First-principles data

ZrCuGeAs [P4/nmm, tetragonal], DFT-r2SCAN optimised crystal structure
functional: r²SCAN
⟨v_F⟩: 7.27 ×10⁵ m/s

Ta2CrB2 [P4/mbm], r2SCAN structure
functional: r²SCAN + spin-orbit coupling
⟨v_F⟩: 3.40 ×10⁵ m/s